rhombohedral Ba₂PtPdGa₆ in R3̄m, substitutional mercury on the gallium site, sublattice concentration 1/18 | r2SCAN | density of states N(E) averaged over approximately EF ± 0.4 eV 0.292 states/eV per atom
ScTlGeCl6, (11-20) film, about 10 Å thick (on the ordered crystal's own axes), with F for the outermost Cl | HSE06 | valence band maximum below the vacuum level 7.00 eV
monoclinic Cs₃Li₂Br₅ in Cm | LC-ωPBE | calculated maximum bandgap in the neighbourhood of the Fermi energy 10.55 eV | calculated energy gap between occupied and unoccupied states 10.55 eV
tetragonal CoCu₇ in P4/mmm, substitutional manganese on the cobalt site, sublattice concentration 1/4 | PBEsol | density of states N(E) averaged over approximately EF ± 0.4 eV 0.637 states/eV per atom | spin polarisation in the vicinity of the Fermi level -49.82 % | cell spin magnetic moment 7.107 μ_B | highest spin moment of any atom 3.580 μ_B
tetragonal CaLaYAg(110) slab in P4mm, 12.8 Å slab | optB88-vdW | E_vac − EF 3.03 eV
CdZn2SSe2 in I-4m2, (100) surface, 8.0 Å film | r2SCAN | calculated direct gap Eg,dir 2.056 eV
Fe4Co5Ni7 in P2/m, neutral Fe vacancy (site 3 of 4), 32-atom cell, from the pure elements | PBEsol | formation energy E_f 2.20 eV
rock-salt PbSe in Fm3̄m, substitutional hafnium on the lead site, dopant: Hf, 6.25% | HSE06 (remark: doubtful: the moment doesn't fit the electron count, so bands are partly filled on this k-mesh) | calculated maximum bandgap in the neighbourhood of the Fermi energy 1.119 eV | calculated energy gap between occupied and unoccupied states 0.000 eV | cell spin magnetic moment 0.772 μ_B | highest spin moment of any atom 0.079 μ_B; vs experimental value: undoped PbSe (Fm-3m): band gap 0.28 eV (300 K, direct)
hexagonal Y₁₀Ga₃As₃ in P6̄2m, neutral yttrium vacancy (3-fold site), 32-atom cell, chemical potentials of the pure elements | r2SCAN | formation energy E_f 2.40 eV
hexagonal ScNbC₂(112̄0) slab in P6₃/mmc, 8.0 Å slab | HSE03 (remark: doubtful: it includes the strain energy of another functional's geometry) | specific surface energy 2.74 J/m^2
rhombohedral NiGaO₃(100) slab in R3̄, 8.2 Å slab | HSE03 | E_vac − E_CBM 7.24 eV
cubic PdHg(001) slab in P2₁3, 13.0 Å slab | PBEsol | E_vac − EF 4.58 eV
orthorhombic SrNiF₄(010) slab in Cmc2₁, 14.3 Å slab | HSE06 (remark: not the ground state) | mean NN distance 2.068 angstrom | slab thickness between the outermost nuclei 13.09 angstrom | min. internuclear distance 1.957 angstrom
orthorhombic Sc₂ZrCoCu₂Al₃ in Amm2 | PET-OMat-S (machine-learned potential) | Voigt–Reuss–Hill shear modulus 36.87 GPa | Young's modulus (Voigt–Reuss–Hill average) 98.87 GPa | Poisson's ratio (Voigt–Reuss–Hill average) 0.341 | polycrystalline longitudinal elastic wave velocity vl 5.513 km/s | polycrystalline shear wave velocity 2.710 km/s | Debye temperature ΘD from the average sound velocity 356.1 K
orthorhombic CdZn₃Se₂Te₂ in Pmm2, substitutional arsenic on the selenium site (next to 4 Zn), sublattice concentration 1/8 | LDA (remark: doubtful: it includes the strain energy of another functional's geometry) | substitutional energy 1.80 eV
monoclinic Ti₃SnO₈ in P2, substitutional sulfur on the oxygen site (site 2 of 4), sublattice concentration 1/16 | r2SCAN | calculated maximum bandgap in the neighbourhood of the Fermi energy 1.724 eV | calculated energy gap between occupied and unoccupied states 1.724 eV
monoclinic TeO₂ in C2/c, substitutional vanadium on the tellurium site, sublattice concentration 1/8 | PBEsol+DMFT | largest lasting magnetic moment of any d shell in the paramagnetic regime 1.011 μ_B | largest equal-time local magnetic moment of any d shell 1.563 μ_B
ZrFeSb in P63mc, (10-10) surface, 11.2 Å film | r2SCAN | magnetic moment 0.64 Bohr magnetons per atom
monoclinic FeCoPt₂(010) slab in Cm, 6.7 Å slab | vdW-DF-cx | density of states N(E) averaged over approximately EF ± 0.2 eV 1.020 states/eV per atom | spin polarisation in the vicinity of the Fermi level -53.55 % | highest spin moment of any atom 3.178 μ_B
orthorhombic TaW₆Mo in Cmmm, substitutional lead on the molybdenum site, sublattice concentration 1/4 | BEEF-vdW | density of states N(E) averaged over approximately EF ± 0.4 eV 0.467 states/eV per atom
ilmenite-type NaMnCl₃(0001) slab, 12.3 Å slab | r²SCAN+rVV10 | magnetic moment 1.00 Bohr magnetons per atom
monoclinic Ca₄AgPd₃Zn₂ in C2 | PBEsol | E_f -0.57 eV per atom
orthorhombic TiW₂NbO₈ in Cmmm | SevenNet-0 (machine-learned potential) (remark: doubtful: it relaxed to a cell whose proportions differ from the given one's by over 8%) | atomic volume 12.1 Å3/atom
Ti3Hf in Cmcm | r2SCAN | calculated VBM–CBM gap 0.00 eV
LaSe2 in Immm, (100) surface, 6.4 Å film | LDA (remark: doubtful: it includes the strain energy of another functional's geometry) | specific surface energy 0.87 J/m^2
BaIn2Ir4Sn4 in I-42m, (001) surface, 9.6 Å film | PBEsol | E_vac − EF 4.44 eV
orthorhombic Y₃SnGe₃ in Cmcm | r2SCAN | average nearest-neighbor distance around Sn (CN = 8) 3.057 angstrom
tetragonal BaZnSe₂ in P4₂/m | PBEsol | electron effective mass 0.30 m₀
monoclinic Rb₂CdSbH in P2₁/m | PET-OMat-S (machine-learned potential) (remark: without LO-TO splitting) | top zone-centre optical mode 1165 cm⁻¹
orthorhombic In₃As₂P in Cmc2₁ | SOGGA | E_f -0.14 eV per atom
cubic ScRh₃(111) slab in Pm3̄m, 4.5 Å slab | PBEsol+DMFT | calculated VBM–CBM gap 0.00 eV
cubic ZrTaCo₄ in F4̄3m, neutral tantalum on the zirconium site, 24-atom host supercell | MS0 | density of states N(E) averaged over approximately EF ± 0.4 eV 0.787 states/eV per atom | spin polarisation in the vicinity of the Fermi level 30.54 % | cell spin magnetic moment 19.09 μ_B | highest spin moment of any atom 1.290 μ_B